Simulation summary

* lead tin telluride (PbSn₄Te₅) (I4/mmm), uniaxial strain ε = +3% along [100]: PBEsol E(ε) − E(0) 4.608 meV atom⁻¹, uniaxial stress (tension positive) 1.573 GPa
* Cd4P6ICl (C2), +1.6% biaxial strain in the (010) plane: PBE0@PBE calculated min. direct gap 2.867 eV